DFT results

DFT-r2SCAN predicts that MgSiAsP in P1, No. 1 (P1 order with 58% unlike pairs) has a formation energy of -0.47 eV per atom.
DFT (LDA) predicts that SrMgAl4 in P6/mmm has a formation energy of -0.16 eV per atom.
AM05 predicts that Zn<sub>2</sub>Hg<sub>2</sub>SeTe<sub>3</sub> in P-4m2, No. 115 (remark: doubtful: it includes the strain energy of another functional's geometry) has a formation energy of -0.29 eV per atom.
SOGGA predicts that Sn<sub>2</sub>NbS<sub>6</sub> in C2/m, No. 12 (remark: doubtful: it includes the strain energy of another functional's geometry) has a formation energy of -0.59 eV per atom.
PET-OMat-S (machine-learned potential) gives Rh7Tl in Fm-3m a formation energy of 0.12 eV per atom.
DFT-r2SCAN predicts that SnNi<sub>5</sub> in Cmmm, No. 65 has a formation energy of -0.04 eV per atom.
optB86b-vdW gives NiPt<sub>2</sub>Ru<sub>3</sub> in P3m1, No. 156 (remark: doubtful: it includes the strain energy of another functional's geometry) a formation energy of 0.07 eV per atom.
DFT-r2SCAN gives ReMnSn<sub>2</sub>O<sub>6</sub> in Fm-3m, No. 225 (remark: doubtful) a formation energy of -1.40 eV per atom.